Calculated properties

PBEsol run on ordered W0.75Mo0.25O3 in No. 8, at 5 gigapascals finished: volume = 13.6 Å³/atom
PBE run on Ag2CuAl in No. 156 finished: volume = 15.9 Å³/atom
PBEsol run on PtAg in No. 187, under uniaxial strain of +1.5% in the [0001] direction finished: density of states within about 0.2 eV of the Fermi level = 0.388 states/eV per atom, mean Fermi velocity = 8.819 10⁵ m/s, energy relative to the unstrained cell = 2.131 meV/atom, uniaxial stress, positive in tension = 3.394 GPa
PBEsol run on Ga3AlO6 in Cm, +2% uniaxial strain along [010] finished: lattice constant a = 12.03 Å, lattice constant b = 3.066 Å, lattice constant c = 5.777 Å, density = 5.338 g/cm³, mean distance to the nearest neighbour = 1.858 Å, shortest distance from Ga to its first shell of neighbours = 1.834 Å
PBEsol+U run on SrV2P4O14 in P-1 finished: net magnetic moment = 0.19 μB/atom
PBEsol run on chalcopyrite CuGaSe2, under uniaxial strain of -1% in the [110] direction finished: mean transverse strain = 0.301 %
PBEsol run on Al2CTe in R3m (remark: without LO-TO splitting) finished: highest zone-center phonon frequency = 686 cm-1
PBE run on Sn2PtS4Se2, 2D sheet, +0.8% in-plane biaxial strain finished: electron affinity = 4.82 eV
PW91 run on ordered Sr0.5Ca0.5TiO3 in No. 123 (remark: doubtful) finished: hole mass (harmonic mean over directions) = 1.098 m_e
PET-MAD-S 1.6 (machine-learned potential) run on SrPbTi2O6 in No. 123, (001) biaxial strain, ε∥ = +1.5%, ε⊥ = 0 finished: energy relative to the unstrained cell = 6.904 meV/atom, mean in-plane stress, positive in tension = 5.900 GPa
rigid-ion Morse (force field) run on GeSiO4 in P2, -1.5% uniaxial strain along [001] finished: energy relative to the unstrained cell = 0.548 meV/atom, uniaxial stress, positive in tension = -0.791 GPa
r2SCAN run on B3Al3P5As in No. 25 (remark: doubtful: it includes the strain energy of another functional's geometry) finished: formation energy = -0.30 eV/atom